Computed values

rev-vdW-DF2 predicts that the reaction Ru(CO)* → Ru* + CO* on Ru(0001) precovered with 9.8 CO per nm² (surface cell area 1.02 nm²) (remark: this method missed its lab check on clean surfaces' barriers; only an estimate, as no saddle converged) has an E_TS(covered) − E_TS(clean), both relative to the gas phase of 0.87 eV. optB88-vdW//rev-vdW-DF2 predicts that the reaction of adsorbed H2 with adsorbed F to give adsorbed HF and adsorbed H on Mo(110) pre-covered with 7.1 F atoms per nm² (surface cell area 1.12 nm²) (remark: the same calculation in rev-vdW-DF2 missed its lab check on clean surfaces' barriers; the layer rearranges into a higher form than its reference, and a lower one may exist; the clean surface's value is doubtful) has an E_TS(covered) − E_TS(clean), both relative to the gas phase of 0.62 eV.